We ran detailed balance with unit sticking on rev-vdW-DF2 on CH₃C(CH₃)NH adsorbed on the (101̄1) facet of Ni₂Al₃ with Al as the terminating layer (remark: this method missed its lab check on binding energies) and found that its log10 of the desorption rate constant in s⁻¹ at 200 °C is -5.4, its log10 of the desorption rate constant in s⁻¹ at 300 °C is -1.2 and its log10 of the desorption rate constant in s⁻¹ at 400 °C is 1.7.